Simulation summary

| crystal | symmetry | case | functional | remark | result | expt. |
|---|---|---|---|---|---|---|
| amorphous-phase InGaZnO₄ | - | O atom (bonded to 1 In, 1 Ga and 1 Zn at 1.82 to 2.06 Å), defect-free, quenched sample 1 | r2SCAN | such values missed their lab check; a learned potential made the glass | ¹⁷O quadrupole coupling C_Q (eQV_zz/h) -4.50 MHz; η (EFG) 0.79 | - |
| otherwise clean Si(001)-2×1, with one Sn atom just under the site | - | reaction H* + H* → H2(g) (recombinative desorption) at neighbouring atoms of two dimers in one row (Si-H and Si-H), 2.36 nm² cell | transition-state theory on HSE06-D3(BJ)//r2SCAN+rVV10 | r2SCAN+rVV10 missed its lab check on barriers | log10(k/s⁻¹) at 400 °C -0.6; log10(k/s⁻¹) at 600 °C 2.6; log10(k/s⁻¹) at 800 °C 4.7; log10(k/s⁻¹) at 1000 °C 6.1 | - |
| Si2H6 adsorbed on Si-terminated tetragonal MoSi2(112) | - | - | r2SCAN+rVV10//rev-vdW-DF2 | the same calculation in rev-vdW-DF2 missed its lab check on binding energies | ΔG_ads (harmonic approximation, 200 °C, 10 Pa) 0.71 eV; ΔG_ads (harmonic approximation, 300 °C, 10 Pa) 0.92 eV; ΔG_ads (harmonic approximation, 400 °C, 10 Pa) 1.13 eV | - |
| bixbyite In2O3 | Ia-3 | vacancy of In, charge -3, on the In site with 6 O at 2.18 Å, atom: In with 6 O at 2.08 to 2.31 Å, 3.3 Å from the defect | HSE06 ΔSCF on r2SCAN geometries | such values missed their lab check, which had only other elements | In 3d binding energy shift with respect to the corresponding site in the pristine bulk -1.29 eV; In 3d BE shift referenced to the mean over In sites in the pristine host -1.28 eV | - |
| isolated system of one neutral carbon atom and one neutral lutetium atom | - | lowest electronic state found, spin-unrestricted | scalar-relativistic PBE0 | unlike r2SCAN's | net number of unpaired electrons at 0.25 Å 3 | - |
| gaseous PS2 | - | name: phosphorus disulfide | binary-encounter-Bethe (BEB) theory on Hartree-Fock orbitals with an ωB97M-V threshold | not checked against measurements; its ionization threshold is unsure | electron-impact total ionization cross section (TICS) at 10 eV 0.0772 Å²; electron-impact total ionization cross section (TICS) at 12 eV 0.762 Å²; electron-impact total ionization cross section (TICS) at 15 eV 2.31 Å²; electron-impact total ionization cross section (TICS) at 20 eV 4.91 Å²; electron-impact total ionization cross section (TICS) at 30 eV 8.03 Å²; electron-impact total ionization cross section (TICS) at 50 eV 10.1 Å² | - |
| gas-phase dissociative electron attachment e⁻ + tBuCOOH → tBu⁻ + HOCO | - | parent molecule: pivalic acid | r2SCAN-D4//ωB97X-D3(BJ) | not checked against measurements | 0 K thermochemical limit for the reaction 3.69 eV | - |
| zirconium disilicide(010) slab | Cmcm | outer planes as cut: Si/Si/Zr/Si2 at depths of 0.0/1.6/2.3/4.5 Å, axes: 3.7 × 14.8 × 3.7 Å | r2SCAN+rVV10//rev-vdW-DF2 | not checked against measurements | work function φ 5.28 eV | ZrSi2 (Cmcm): work function 3.9 eV |
| H-terminated Si(111) with one H per top-layer Si atom | - | etch step (*Si)SiI3 + I(g) → *Si• + SiI4(g) (I• breaking the last Si-Si back bond), 1.15 nm² cell | rev-vdW-DF2//r2SCAN+rVV10 | r2SCAN+rVV10 missed its lab check on barriers; a lower path may exist; its electronic state is in doubt; semilocal DFT tends to lower or remove radicals' barriers | activation energy E_a, referenced to the adsorbed state 1.01 eV; reverse activation energy from the adsorbed products 1.00 eV | - |
| clean NiSi(010) (Pnma setting, b the shortest axis) | - | C atom (in CH3; bonded to 3 H, and to Si of the surface; one of 2 alike) of reacted InMe3 (split into CH3In (on Ni and Si) and 2 × CH3 (on Si)), coverage 0.89 per nm² | r2SCAN on r2SCAN+rVV10 geometries | the thin slab distorts; the surface is metastable, as it has a lower form; other products may be lower | initial-state Bader charge of C (no core hole) -0.73 e; net Bader charge of the core-ionized carbon atom, core-hole charge included -1.41 e; Bader electrons gained by the adsorbate upon core-hole creation (overestimates the charge transfer) 0.44 | - |
| decomposition of adsorbed CHOH to adsorbed CH and adsorbed OH on Al/Co-terminated CoAl(110) | - | - | RPBE//rev-vdW-DF2 | - | E_a from the adsorbed reactant 0.02 eV | - |
| gaseous InMe(SMe)⁻ | - | singlet, anion of: (methanethiolato)(methyl)indium | ωB97X-D3(BJ) | - | ZPE 1.964 eV | - |
| oxygen interstitial (O_i) in a-In-Ga-Zn-O with In:Ga:Zn = 5:1:3 | - | at a site where it rests at charge 0 as a peroxide ion, with O bonded to In at 2.17 Å, In at 2.21 Å, and O bonded to Zn at 2.00 Å, Zn at 2.07 Å, Zn at 2.19 Å | HISS | a learned potential made the glass; not checked against measurements, and a related check on crystals missed; one site in one model | (0/2−) transition level below the conduction band 1.35 eV; (0/2−) transition level above the valence band 1.70 eV | - |
| Mg-substituted InAs (F-43m, 3.12% Mg occupancy on the In site, 5.6×10²⁰ cm⁻³) | - | periodic array of neutral dopants, at the undoped r2SCAN+rVV10 lattice, no spin-orbit coupling | LAK on r2SCAN geometries | the same calculation in HSE06 missed its lab check | calculated doping-induced band gap change between the host-like band edges 0.063 eV | - |
| wz-AlN with a cation-site Sc concentration of 37.5% | - | stress-free, one quasi-random Al30Sc18N48 cell | r2SCAN+rVV10 | - | mean in-plane Born effective charge of Al (plane normal to c) 2.65 e; mean Z*_33 of Al (3 ∥ c) 2.79 e; mean in-plane Born effective charge of Sc (plane normal to c) 3.00 e; mean Z*_33 of Sc (3 ∥ c) 3.22 e; mean in-plane Born effective charge of N (plane normal to c) -2.78 e; mean Z*_33 of N (3 ∥ c) -2.95 e | - |
| β-Si₃N₄(0001) with 6.0 × 10¹⁴ NH₂/cm² and 6.0 × 10¹⁴ NH/cm² | - | etch step (*N)2(*NH)ZrF + HF(g) → (*N)2ZrF2···*NH2 (HF adding across the Zr-N back bond (to *NH); Zr in place of the reacting Si atom; the site also has a dative bond to *NH), 1.50 nm² cell | r2SCAN+rVV10 | - | length of the newly formed Zr–F bond in the product 2.01 angstrom; length of the newly formed N–H bond in the product 1.03 angstrom | - |
| product complex of the gas-phase reaction Si(OCH3)3(CH2CH2CH3) + Si(OH)3(Si(OH)3) → Si(OCH3)2(Si(OH)3)(CH2CH2CH3) + Si(OH)3(OCH3) | - | singlet; second reactant: a molecular model of an oxygen vacancy, which is an Si-Si bond; surface modeled: silica | PW6B95-D3(BJ)//ωB97X-D3(BJ) | not checked against measurements | H(298 K) − ΣH(free reactants, 298 K) -64.2 kJ mol⁻¹ | - |
| one Mn atom on free-standing monolayer h-BN with a six-atom hole (one ring) | - | - | r2SCAN+rVV10 | not checked against measurements; the atom falls into the opening, which then holds it; leaving the opening costs more | activation energy for penetration of the sheet from the site where it lands 0.00 eV | - |
| the gas-phase dissociative electron attachment e⁻ + Ru(dmae) → Ru + dmae⁻ | - | dmae: 2-dimethylaminoethoxo | B2GP-PLYP-D3(BJ)//ωB97X-D3(BJ) | not checked against measurements; a ground state's spin is unsure; spin-contaminated; an atom's spin-orbit lowering may be too small | 0 K thermochemical limit for the reaction 1.52 eV | - |
| Os-Al compound Os₂Al₃ | I4/mmm | randomly distributed substitutional Al on Os sites, 6.0 per 100 lattice sites, or 15% of the Os sites | PBEsol | - | minimum interatomic distance r_min for Os-Os pairs 2.98 angstrom; shortest Os–Al distance 2.46 angstrom; minimum interatomic distance r_min for Al-Al pairs 2.54 angstrom | - |
| gas-phase reaction MoO2(tBu-amd)2 → MoO2(tBu-amd) + tBu-amd | - | tBu-amd: N,N'-di-tert-butylacetamidinato | a collision-limit estimate on ωB97M-V//PBE0-D3(BJ) | not checked against measurements | log10 of the upper-bound first-order rate constant (s⁻¹) in the high-pressure limit at 200 °C -4.2; log10 of the upper-bound first-order rate constant (s⁻¹) in the high-pressure limit at 300 °C 0.6; log10 of the upper-bound first-order rate constant (s⁻¹) in the high-pressure limit at 400 °C 3.9 | - |
| disilicon dinitride oxide | Cmc2₁ | Co-for-Si substitution, in its lowest form at each charge | DD-r2SCAN | the supercell may bias an open shell's anisotropy; not checked against measurements | lowest eigenvalue of the elastic dipole tensor in charge state 0 (positive for lattice expansion) 3.6 eV; intermediate principal elastic dipole component, charge 0 (sign convention: positive = expansive) 6.3 eV; P_1 in the 0 charge state (elastic dipole principal values ordered P_1 ≥ P_2 ≥ P_3, positive for dilatation of the crystal) 7.5 eV | - |
| gas-phase electron–InHI collision process yielding the InH⁺ fragment ion, a neutral I atom and 2 free electrons | - | - | r2SCAN-D4//ωB97X-D3(BJ) | not checked against measurements | 0 K thermochemical limit for the reaction 9.73 eV | - |
| Cu native-oxide surrogate, Cu₂O(100) with 5.6 bridging OH per square nanometer | - | HfCl4 adsorbed on a full inhibitor layer of butanethiol (bound by BuSH + OH* → C4H9S* + H2O; 5.6 per nm²), 1.43 nm² cell | optB88-vdW//r2SCAN+rVV10 | not checked against measurements | non-dissociative adsorption energy (negative if bound) -0.44 eV | - |
| isolated system of one neutral boron atom and one neutral palladium atom | - | lowest electronic state found, head-on collision, by centre-of-mass energy | scalar-relativistic r2SCAN | not checked against measurements | classical turning point at 1000 eV 0.3848 angstrom; classical turning point at 3000 eV 0.2449 angstrom | - |
| bare Ru(0001) | - | full inhibitor layer of butylamine (bound by BuNH2 → C4H10N* + ½ H2), 1.57 nm² cell, 2.5 molecules per nm² | RPBE//r2SCAN+rVV10 | r2SCAN+rVV10 missed its lab check on layers' densities and losses | average ΔE of reaction per molecule 0.70 eV; ΔE_rxn for re-adsorbing the most weakly bound molecule 1.10 eV | - |
| OSG (SiCOH) with two methyl groups per three Si atoms (modeled as Si₂₇C₁₈O₄₅H₅₄) | - | reaction Si-O + H2S → Si-SH + H-O of one molecule with one Si-O bond, at one 1.62 Å bond picked as typical, with the attacked Si bonded to 3 O and 1 C, and the leaving O to 2 Si at an angle of 150° to the bond | PBE0-D3(BJ) on r2SCAN+rVV10 geometries | barely checked against measurements; the glass is a bond-switching model; probably about 0.2 eV too low, to judge by coupled cluster on molecules | barrier height ΔE‡ relative to the infinitely separated molecule and glass 1.85 eV; energy barrier relative to the most stable pre-reaction complex at the bond 2.21 eV | - |
| 6L-MoSe₂ in the AbA-BcB-AbA-BcB-AbA-BcB configuration | - | sites lettered from the bottom, anions in capitals | r2SCAN+rVV10 | not checked against measurements | calculated VBM–CBM gap 1.07 eV | - |
| a-InGaZnO (In:Ga:Zn = 2:1:2) | - | O atom (bonded to 3 In and 1 Zn; 3.02 Å from the defect) at an O vacancy (charge 0; the missing O was bonded to 1 In and 2 Ga; nearest metals Ga at 1.2 Å, In at 1.9 Å, Ga at 2.1 Å, Ga at 3.3 Å and Zn at 3.4 Å) | r2SCAN | such values missed their lab check; a learned potential made the glass; it may ionize in a larger cell | ¹⁷O quadrupole coupling C_Q (eQV_zz/h) 1.78 MHz; η (EFG) 0.63 | - |
| perovskite cell of 4 SrTiO₃ units with 3 of its strontium atoms replaced by barium | - | lowest arrangement found, (110) film clamped to the lattice of SrRuO3, space group Pmm2 | LDA | not checked against measurements; for one orientation of the dopants | E(strained) − E(stress-free) 30.7 meV per formula unit; average in-plane normal stress (positive in tension) -5.9 GPa; externally imposed biaxial lattice strain (tension taken as positive) -1.54 % | - |
| clean (001) surface of C54-type TiSi₂ | - | reaction HfCl4 → HfCl3* + Cl* at a full inhibitor layer of 3-hexyne (bound by hexyne → C6H9* + H*; 2.6 per nm²), 1.57 nm² cell, gas at 10 Pa | transition-state theory on r2SCAN+rVV10 | not checked against measurements; an unconfirmed saddle; other bonds change too; the slab has a lower form; with estimated vibrations | Arrhenius activation energy of the reaction from the adsorbed state at 250 °C 1.25 eV; log10 of the frequency factor for reaction of the adsorbed molecule in s⁻¹ at 250 °C 11.9; log10 k_fwd (k_fwd in s⁻¹, adsorbed reactant) at 250 °C -0.1; log10(k_rev/s⁻¹) at 250 °C 11.3; log10 of the forward rate per site in s⁻¹ at 250 °C, ignoring the reverse reaction -9.2 | - |
| decomposition of surface-bound CH₃N(CH₃)CH₂C(CH₂)O to surface-bound CH₃N(CH₂)CH₂C(CH₂)O and hydrogen adatom on Cu(111) | - | - | rev-vdW-DF2 | not checked against measurements | reaction energy with each species adsorbed separately 0.73 eV | - |